Simulation summary

an O vacancy with added 2 F near the interface of Al2O3 on GaN(0001), 1.1 Å into the amorphous Al2O3 from interface 2, the N face, (000-1), of GaN against Al2O3 by HSE06 (remark: one site in one model; a nearby site is lower; a lower state of another sort isn't counted; a lower structure may be missing; not checked against measurements) → energy released on binding 2 free F atoms, EF = E_VBM of GaN 7.59 eV